Simulation summary

orthorhombic Nb₃C₄ (Immm), constrained to the Nb₃B₄ lattice by HSE => calculated energy band gap 0.00 eV
trigonal Nb₂C (P3̄m1), +2% (112̄0) biaxial strain, out-of-plane dimension fixed by HSE => calculated energy band gap 0.00 eV [measured: unstrained NbC0.5 (alloy, orthorhombic): band gap 0 eV (a metal, no gap)]
Zr8NiPdGa2 (P422) by GGA-PBEsol => calculated energy band gap 0.00 eV
monoclinic Ge₃Si (C2/m), +1.5% uniaxial deformation along [100], cell otherwise fixed by GFN1-xTB (tight binding) => calculated energy band gap 0.00 eV
monoclinic CdPb₂S₂Se (C2) by HSE => calculated energy band gap 1.03 eV
tetragonal Cu₅AgMo₂Ti₂ (P4mm) by r²SCAN => calculated energy band gap 0.00 eV
FeSbTe (P21/c) by AM05 => calculated energy band gap 0.43 eV
rhombohedral ZnGaInO₄ (R3m), (112̄0) in-plane biaxial strain of -3% by HSE => calculated energy band gap 3.06 eV [measured: unstrained ZnGaInO4 (R-3m): band gap 3.5 eV (single crystal)]